crystal, system, theory, remark, ⁷¹Ga quadrupole coupling constant (C_Q) [MHz]
glassy InGaZnO₄, "Ga atom (bonded to 4 O at 1.82 to 1.86 Å), defect-free, quenched sample 3", r²SCAN with semicore states, "such values missed their lab check; a learned potential made the glass; the sign means little, as η is near 1", -14.9